GaAlAsSb (010) surface (space group Pmc2_1), film thickness 7.2 Å / r2SCAN meta-GGA / IP 4.8 eV
CuBSe2 (010) surface (space group Pna2_1), film thickness 3.7 Å / N12-SX / IP 5.5 eV
ZrS2I2, selenium-on-iodine substitution in a sheet, substituted fraction x = 1/12 / HSE06 hybrid DFT / IP 6.7 eV
Hg2SiTe4 (101) surface (space group I-42m), film thickness 5.6 Å / TM / IP 5.3 eV
NaMoF6 (001) surface (space group Fm-3m), film thickness 8.4 Å / r2SCAN+rVV10 / IP 6.0 eV
SnTaO3 (100) surface (space group C2), film thickness 7.7 Å / r2SCAN+D3(BJ)-ATM / IP 5.8 eV
perovskite LuGaO3 (space group Pnma), (100) surface, 8.3 Å film / DFT (PBEsol) / IP 6.2 eV
YSiO (space group R-3m), (11-20) surface, 7.5 Å film / HSE06 hybrid DFT / IP 3.8 eV
Zr3S2Se4, sheet / TASK / IP 6.3 eV
K2OsO2Cl4 (space group I4/mmm), (101) surface, 5.4 Å film / DFT-LDA / IP 6.1 eV
CoO8Cl2 (space group R-3), sheet, 2 layers / DFT-LDA / IP 7.2 eV
GeBi2Se4 (space group R-3m), two-dimensional crystal, 2L / r2SCAN meta-GGA / IP 5.6 eV
KAuBr3 (space group C2/m), (100) surface, 21.5 Å film / vdW-DF3-opt2 / IP 5.8 eV
ordered AlP0.5Sb0.5 (11-20) surface (space group R3m), film thickness 4.1 Å / r2SCAN+D3(BJ)-ATM+SOC / IP 5.7 eV
Sn2TeSe6 (space group C2/m), sheet, 2 layers / TASK / IP 5.6 eV
BaHAt (100) surface (space group P4/nmm), film thickness 11.8 Å / HSE06 hybrid DFT / IP 5.1 eV
AlBN2 (100) surface (space group P-4m2), film thickness 4.2 Å / r2SCAN meta-GGA / IP 5.5 eV
SnGe4S3Te2 (space group R3m), (11-20) surface, 8.1 Å film / HSE06 hybrid DFT / IP 5.0 eV
ordered Sn0.5Ge0.5O2 (100) surface (space group Pmmm), film thickness 7.6 Å / HSE03 / IP 7.5 eV
cubic zinc peroxide (110) surface, film thickness 8.6 Å / r2SCAN meta-GGA / IP 5.7 eV
Cs2TlMnCl6, thin (110)-oriented layer, roughly 8 angstroms thick, using the ordered phase's crystallographic axes / HSE06 hybrid DFT / IP 6.8 eV
Cd2SSe (space group I-42d), (110) surface, 8.4 Å film / r2SCAN meta-GGA / IP 6.1 eV
ordered GaP0.5As0.5 (010) surface (space group P2_1/m), film thickness 13.7 Å / HSE06 hybrid DFT / IP 5.3 eV
Ge6SnSe8 (space group R-3), two-dimensional crystal, 2L / DFT-LDA / IP 5.5 eV